Simulation summary

Compound & Case & Functional & Remark & Result \\
\hline
non-crystalline Ga-Zn oxide of metal composition Ga:Zn = 1:2 & O atom (bonded to 1 Ga and 2 Zn at 1.84 to 1.98 Å), quenched structure 6, no defects & r²SCAN & such values missed their lab check; a learned potential made the glass & oxygen-17 quadrupolar coupling C_Q 4.32 MHz; electric field gradient asymmetry parameter 0.25 \\
melt-quenched amorphous InGaZnO4 (quench rate 270 K/ps) & O atom (bonded to 1 In, 1 Ga and 1 Zn; 2.74 Å from the defect) at two interstitial H from a split H2 (charge 0; as one H on metal and a hydroxyl; the metals nearest to either H are Zn at 1.7 Å, In at 2.1 Å, Zn at 2.5 Å, Zn at 2.5 Å and In at 2.7 Å) & LAK on r2SCAN geometries & such values missed their lab check; a learned potential made the glass & oxygen-17 quadrupolar coupling C_Q 5.31 MHz \\